Computed values

Crystal & Space group & System & Method & Effective mass of electrons [mₑ] \\
\hline
monoclinic ordered In$_{0.25}$Ga$_{0.75}$Se & Cm & 2D slab, 2 monolayers & LDA & 0.13 \\